Crystal; Symmetry; System; Method; Remark; Mean nearest-neighbour distance [Å]; Extent of the slab's atomic coordinates along the surface normal [Å]; Shortest interatomic distance [Å]
Sr2LaRh(11-20) surface; R3m; thickness t = 4.1 Å; DFT (r2SCAN); doubtful: the cells may differ in a second way, such as a distortion that only some of them made, so their differences needn't come from the stated change; 2.837; 3.781; 2.626
LaPdAuGe2(100) surface; P4/nmm; thickness t = 8.8 Å; DFT (r2SCAN); -; 2.668; 6.840; 2.459
BaAgBi(11-20) surface; P-6m2; thickness t = 9.7 Å; DFT (r2SCAN); -; 2.998; 7.551; 2.740
Ca2YAg(110) surface; P4mm; thickness t = 5.2 Å; DFT (r2SCAN); -; 3.115; 2.675; 2.841
ErRu2Si2(100) surface; I4/mmm; thickness t = 4.1 Å; DFT (PBEsol); -; 2.458; 2.198; 2.332
ordered Cd0.5Hg0.5Se(010) surface; Cm; thickness t = 6.5 Å; hybrid DFT (HSE06); -; 2.608; 4.706; 2.580
SrSnS2(110) surface; Pmn2_1; thickness t = 11.7 Å; DFT (PBEsol); -; 2.718; 10.21; 2.550
RuTlF6(11-20) surface; R-3m; thickness t = 11.5 Å; DFT (PBEsol); -; 1.991; 10.38; 1.849
Cs2TlAs(010) surface; Amm2; thickness t = 5.6 Å; hybrid DFT (HSE06); -; 3.151; 4.969; 2.792
ErCrO3; Pnma; (100) surface, 5.5 Å film; DFT (PBEsol); -; 1.932; 4.613; 1.830
CrNi4(110) surface; I4/m; thickness t = 3.9 Å; DFT (r2SCAN); -; 2.375; 2.944; 2.372
SrLa4Se5; I4/mmm; (110) surface, 9.1 Å film; DFT (r2SCAN); -; 2.981; 6.409; 2.869
Pb4SSeTe2(010) surface; Cm; thickness t = 11.0 Å; DFT (PBEsol); -; 2.853; 9.157; 2.594
NiSn3(0001) surface; P6_3/m; thickness t = 5.9 Å; DFT (r2SCAN); -; 2.621; 4.091; 2.528
SrCo2PAs; I4mm; (100) surface, 5.7 Å film; DFT (PBEsol); -; 2.356; 4.167; 2.069
MnCo3(11-20) surface; P-6m2; thickness t = 3.7 Å; DFT (PBEsol); -; 2.357; 2.984; 2.306